Crystal & Case & Functional & Al–P(leaving group) distance [angstrom] & Absolute value of the imaginary frequency [cm^-1] & Incipient Al–Cl bond length [angstrom] & ∠(forming bond, bond to LG) [deg] \\
\hline
first transition state for Al–P bond cleavage in Al(OH)2(H2O)-PH2 (AlP cluster model) by HCl in water & 3 further explicit waters, etchant at 1 mol/L, its parts already together, a path on which the metal first binds the new group; at this point: Al-Cl forms & B3LYP-D4/C-PCM & 2.348 & 60 & 3.092 & 81 \\